Calculated properties

crystal, space group, method, result
La2Au(112), No. 62, PBEsol, work function 3.07 eV
Ra2N, No. 166, r2SCAN+rVV10, ΔE_f -0.43 eV atom⁻¹